First-principles data

| Formula | System | Method | Remark | Result |
|---|---|---|---|---|
| a-InGaZnO (In:Ga:Zn = 1:1:4) | Zn atom (bonded to 4 O; 2.33 Å from the defect) at interstitial H (charge -1; as a hydroxyl; nearest metals Zn at 2.2 Å, Zn at 2.3 Å, In at 2.5 Å, Zn at 2.7 Å and Zn at 2.9 Å) | HSE06 on r2SCAN geometries | such values missed their lab check; a learned potential made the glass; metals trap two of the electrons, and in HSE06 such forms are almost never as stable as charge +1; includes a lasting rearrangement of the glass | C_Q (e²qQ/h) of ⁶⁷Zn 25.9 MHz |
| the reaction SiHOC(CF3)(CHC(CF3)(O))* → hfac* + SiH* on Rh(211) | hfac: hexafluoroacetylacetonate | optB88-vdW//rev-vdW-DF2 | the same calculation in rev-vdW-DF2 missed its lab check; a lower path, on which other bonds change too, may exist; the saddle is mainly another motion than the bond's breaking | ETS − EIS, with the adsorbed reactant as initial state 1.06 eV |